Simulation summary

formula & space group & functional & remark & formation energy [eV/atom] \\
\hline
Pd$_{2}$Co$_{5}$Fe$_{3}$ & P3m1, trigonal & DFT-r2SCAN & - & 0.1 \\
monoclinic TaTe$_{2}$ & C2/m, monoclinic & DFT-r2SCAN & doubtful: it includes the strain energy of another functional's geometry & -0.4 \\
ordered Hf$_{0.5}$Zr$_{0.5}$WC$_{2}$ & C2/m, monoclinic & DFT-r2SCAN & - & -0.5 \\
Al$_{2}$CuAsSe$_{2}$ & I$\bar{4}$m2, tetragonal & PBEsol+D3(BJ) & doubtful: it includes the strain energy of another functional's geometry & -0.4 \\
Ba3Au2In7 & R-3m & r²SCAN+D3(BJ)-ATM+SOC & doubtful: it includes the strain energy of another functional's geometry & -0.6 \\
CrEuO$_{3}$ & Pnma, orthorhombic & DFT-HSE06 & not the ground state; doubtful: it includes the strain energy of another functional's geometry & -2.7 \\
AgY$_{4}$La & P4/mmm, tetragonal & DFT-r2SCAN & - & -0.1 \\
TaNbWSi6 & Fmm2 & PET-OMat-S (machine-learned potential) & - & -0.4 \\
TlLaI & P$\bar{3}$m1, trigonal & DFT (LDA) & doubtful: it includes the strain energy of another functional's geometry & -1.1 \\
Al8P5As3 & Pm & vdW-DF2 & doubtful: it includes the strain energy of another functional's geometry & -0.8 \\
InGa2YSc2N6 & Amm2 & PET-OMat-S (machine-learned potential) & - & -0.9 \\
ScSeS & P$\bar{1}$, triclinic & r²SCAN-L & doubtful: it includes the strain energy of another functional's geometry & -1.6 \\